First-principles data

Calculations on a Zn atom (with a share of the trapped electrons; neighbours O at 1.87 and 2.07 Å; H at 2.20 Å; nearest metal Ga at 2.32 Å; 1.87 Å from the defect) at an O vacancy holding one H (charge -1; as H on metal; the missing O was bonded to 1 Ga and 2 Zn; nearest metals Zn at 1.9 Å, Ga at 2.0 Å, Zn at 2.1 Å, Ga at 2.6 Å and Zn at 2.9 Å) in amorphous InGaZnO4 with HSE06 on r2SCAN geometries (remark: such values missed their lab check; a learned potential made the glass; metals trap two of the electrons, and in HSE06 such forms are almost never as stable as charge +1; includes a lasting rearrangement of the glass; the sign means little, as η is near 1) yield a ⁶⁷Zn quadrupolar coupling constant C_Q of -45.5 MHz and an asymmetry parameter of the nuclear quadrupole interaction of 0.94.